{"compound": "rhombohedral GaGe2Te", "space_group": "R3m, rhombohedral", "system": "temperature: 300, doping: 20", "method": "DFT-r2SCAN", "hole conductivity effective mass m*c (p = 10²⁰ cm⁻³, T = 300 K) [m_0]": 0.34, "Fermi surface complexity factor at 300 K for a hole concentration of 10²⁰ cm⁻³": 1.3, "(S²σ)_max for hole doping along the highest-PF axis (CRTA, τ = 10 fs, T = 300 K) [μW/(cm K²)]": 8.6}